DFT results

1. amorphous gallium-zinc oxide (1:1 Ga:Zn), O atom (bonded to 1 Ga and 2 Zn at 1.76 to 1.97 Å), no defects, quench #2: HSE06 on r2SCAN geometries (remark: such values missed their lab check; a learned potential made the glass) quadrupole coupling C_Q of ¹⁷O 4.54 MHz
2. clean Mo(110) surface, trichloro(propyl)silane adsorbed, A = 1.12 nm² per cell: rev-vdW-DF2//r2SCAN+rVV10 (remark: this method missed its lab check on desorption) molecular adsorption energy (negative if bound) -0.88 eV
3. Sc-doped polar orthorhombic ZrO2 (Pca2₁) with Sc on 6.25% of cation sites and charge-compensating vacancies on 1.56% of O sites, (001) film, -1% biaxial strain, Zr30Sc2O63 SQS cell, single domain, axis 1 = long axis, axis 3 ∥ P (fluorite reference): GGA-PBEsol (remark: not checked against measurements) elastic constant C44 77 GPa, elastic constant C55 82 GPa, elastic constant C66 118 GPa
4. anatase titanium(IV) oxide (I41/amd), vacancy on the titanium sublattice, charge 0, spin 1, about C1 symmetry, nucleus: O with 3 Ti at 1.87 to 2.15 Å, 3.53 Å from the atom with the most spin: r2SCAN on HSE06 geometries (remark: the state is in doubt) quadrupole coupling eQVzz/h of ¹⁷O -2.23 MHz, net spin on the atom (in its Voronoi cell) 0.014 electrons
5. Me-amd adsorbed on Cu(111), Me-amd: N,N'-dimethylacetamidinate: rev-vdW-DF2 net Bader charge on the adsorbate -0.45 e, work function change on adsorption (one adsorbate per 0.9 nm²) -1.17 eV, highest harmonic wavenumber of the adsorbate 3062 cm-1
6. rs-ZnO with 50 cation% Mg, relaxed lattice parameters and positions (zero stress), one Zn24Mg24O48 SQS, no configurational averaging: HSE06 on r2SCAN+rVV10 geometries (remark: not checked against measurements) highest filled level relative to the wurtzite phase's (aligned at the anions) 0.57 eV, lowest empty level relative to the wurtzite phase's (aligned at the anions) 0.80 eV
7. AlH2Cp adsorbed on Al-terminated γ-TiAl(110): detailed balance with unit sticking on r2SCAN+rVV10//rev-vdW-DF2 (remark: the same calculation in rev-vdW-DF2 missed its lab check on binding energies; a bond is so stretched that an adsorbate may be little more than its pieces; some starts fell apart, so it may be short-lived; the slab's lower magnetic state isn't used) log10 of the desorption rate constant in s⁻¹ (200 °C) -7.8, log10 of the desorption rate constant in s⁻¹ (300 °C) -3.4, log10 of the desorption rate constant in s⁻¹ (400 °C) -0.3
8. Si(SiH3)⁺ + Cl + 2e⁻ channel in electron ionization of gaseous Si(SiH3)Cl: PBE0-D3(BJ)//ωB97X-D3(BJ) (remark: not checked against measurements) thermochemical threshold energy at 0 K 12.04 eV